| Formula | Space group | System | Functional | Density of states within about 0.2 eV of the Fermi level [states/eV per atom] |
|---|---|---|---|---|
| ordered W0.5Mo0.5Si2(100) surface | C2/m | 3.9 Å film | DFT-PBE | 1.109 |
| HfZr2TiN2 | Amm2 | - | vdW-DF-C09 | 0.507 |
| TaSiC2(11-20) surface | P63mc | 4.8 Å film | DFT-PBE | 0.294 |
| rutile iridium oxide | - | - | DFT-PBE | 0.501 |